First-principles data

Compound	Symmetry	Method	Result
K3 O6 Sr2 Tc1	C2/m	r2SCAN	electron effective mass mn* (density of states) 15 m_e; effective density of states in the conduction band at 300 K 1.4e+21 cm⁻³; energy difference from the first conduction band to the next with the same spin 0.76 eV; hole effective mass mh* 8.1 m_e; hole DOS effective mass 14 m_e; NV (300 K) 1.4e+21 cm⁻³
Ca1 Cr2 In1 O8	I4̄m2	r2SCAN+U	electron effective mass mn* (density of states) 2.2 m_e; effective density of states in the conduction band at 300 K 8.2e+19 cm⁻³; energy difference from the first conduction band to the next with the same spin 0.11 eV; hole effective mass mh* 10 m_e; hole DOS effective mass 10 m_e; NV (300 K) 8e+20 cm⁻³
Mg1 Mn2 S4	P2/m	r2SCAN	electron effective mass mn* (density of states) 6.8 m_e; effective density of states in the conduction band at 300 K 4.4e+20 cm⁻³; energy difference from the first conduction band to the next with the same spin 0.44 eV; hole effective mass mh* 1.2 m_e; hole DOS effective mass 3.9 m_e; NV (300 K) 1.9e+20 cm⁻³
Cl9 Na1 Rb3 Ti2	Cm	r2SCAN+U+rVV10	electron effective mass mn* (density of states) 11 m_e; effective density of states in the conduction band at 300 K 9.3e+20 cm⁻³; energy difference from the first conduction band to the next with the same spin 0.12 eV; separation between the spin-up and spin-down conduction band minima 0.88 eV; hole effective mass mh* 3.8 m_e; hole DOS effective mass 6.0 m_e
Tl2In2CrCl6	C2/m	r2SCAN+U+rVV10	electron effective mass mn* (density of states) 6.2 m_e; effective density of states in the conduction band at 300 K 3.8e+20 cm⁻³; energy difference from the first conduction band to the next with the same spin 0.31 eV; hole effective mass mh* 15 m_e; hole DOS effective mass 11 m_e; NV (300 K) 9e+20 cm⁻³
LaAgF4	P4/mmm	r2SCAN	electron effective mass mn* (density of states) 0.57 m_e; effective density of states in the conduction band at 300 K 1.1e+19 cm⁻³; gap to the next-higher conduction band 1.54 eV; hole effective mass mh* 11 m_e; hole DOS effective mass 27 m_e; NV (300 K) 3.5e+21 cm⁻³
Cs2IrF6	P-3m1	r2SCAN	electron effective mass mn* (density of states) 21 m_e; effective density of states in the conduction band at 300 K 2.4e+21 cm⁻³; energy difference from the first conduction band to the next with the same spin 2.63 eV; hole effective mass mh* 48 m_e; hole DOS effective mass 25 m_e; NV (300 K) 3.1e+21 cm⁻³
K₂CmF₇	C2/c	r2SCAN	electron effective mass mn* (density of states) 9.9 m_e; effective density of states in the conduction band at 300 K 7.9e+20 cm⁻³; energy difference from the first conduction band to the next with the same spin 0.00 eV; separation between the spin-up and spin-down conduction band minima 2.71 eV; hole effective mass mh* 22 m_e; hole DOS effective mass 11 m_e
Cs4PtS	P4/mmm	r2SCAN	electron effective mass mn* (density of states) 0.42 m_e; effective density of states in the conduction band at 300 K 6.9e+18 cm⁻³; gap to the next-higher conduction band 1.49 eV; hole effective mass mh* 9.7 m_e; hole DOS effective mass 14 m_e; NV (300 K) 1.3e+21 cm⁻³
K2PtCl6-type K₂SiH₆	-	r2SCAN	electron effective mass mn* (density of states) 0.45 m_e; effective density of states in the conduction band at 300 K 7.6e+18 cm⁻³; gap to the next-higher conduction band 4.03 eV; hole effective mass mh* 1.3 m_e; hole DOS effective mass 2.7 m_e; NV (300 K) 1.1e+20 cm⁻³
C₁₅H₁₃NiS₄	P1̄	r2SCAN+rVV10	electron effective mass mn* (density of states) 13 m_e; effective density of states in the conduction band at 300 K 1.1e+21 cm⁻³; energy difference from the first conduction band to the next with the same spin 0.30 eV; hole effective mass mh* 13 m_e; hole DOS effective mass 7.0 m_e; NV (300 K) 4.6e+20 cm⁻³
I1 K1 O6 Rh1	P312	r2SCAN	electron effective mass mn* (density of states) 7.7 m_e; effective density of states in the conduction band at 300 K 5.4e+20 cm⁻³; energy difference from the first conduction band to the next with the same spin 2.07 eV; separation between the spin-up and spin-down conduction band minima 1.80 eV; hole effective mass mh* 4.5 m_e; hole DOS effective mass 3.0 m_e